At the MS1 level, Cu2Pt4Sc2B (space group I4/mmm) shows a density of states within about 0.2 eV of the Fermi energy of 0.487 states/eV per atom.
At the r²SCAN level, InCu4Lu (space group F-43m) (under biaxial strain of +1.2% in the (001) plane) shows a density of states within about 0.2 eV of the Fermi energy of 0.103 states/eV per atom, a strain energy of 2.617 meV/atom and an average in-plane stress (tensile positive) of 2.298 GPa.
At the v2-sregTM level, CoRuTa (space group P6_3/mmc) shows a density of states within about 0.2 eV of the Fermi energy of 0.641 states/eV per atom.
At the HISS level, IrRu3 (space group Pmm2) shows a density of states within about 0.2 eV of the Fermi energy of 0.666 states/eV per atom and an avg. Fermi velocity vF of 6.807 10⁵ m/s.
At the r²SCAN+D3(BJ) level, Zr2O (space group P-31m) shows a density of states within about 0.2 eV of the Fermi energy of 0.379 states/eV per atom.
At the GGA-PBEsol level, Hf2Mo (space group Cmcm) (+2% uniaxial strain along [010]) shows a density of states within about 0.2 eV of the Fermi energy of 1.219 states/eV per atom, a strain energy of 3.070 meV/atom and a uniaxial stress (tension positive) of 2.328 GPa.
At the rVV10 level, AlNi2AgO4 (space group I-42m) (at the lattice parameters of AgZn2AlO4) shows a density of states within about 0.2 eV of the Fermi energy of 0.340 states/eV per atom, a spin polarization P close to the Fermi level of -99.13 % and a largest atomic spin magnetic moment of 1.518 Bohr magnetons.
At the HSE level, AgYGe (space group P6_3mc) shows a density of states within about 0.2 eV of the Fermi energy of 0.092 states/eV per atom.
According to MS-B86bl, C15 Cr2Nb (+1.6% [001] uniaxial strain) has a density of states within about 0.2 eV of the Fermi energy of 1.063 states/eV per atom, a strain energy of 0.985 meV/atom and a uniaxial stress (tension positive) of 1.713 GPa.
At the r²SCAN level, ZnGaZr6 (space group P-6m2) shows a density of states within about 0.2 eV of the Fermi energy of 1.002 states/eV per atom.
At the DFT-LDA level, hcp silver (under biaxial strain of -1% in the (11-20) plane) shows a density of states within about 0.2 eV of the Fermi energy of 0.268 states/eV per atom, an avg. Fermi velocity vF of 13.76 10⁵ m/s, a strain energy of 1.873 meV/atom and an average in-plane stress (tensile positive) of -1.616 GPa.
At the AM05 level, Ni4ReSc (space group F-43m) shows a density of states within about 0.2 eV of the Fermi energy of 1.456 states/eV per atom, a spin polarization P close to the Fermi level of 4.87 % and a largest atomic spin magnetic moment of 0.991 Bohr magnetons.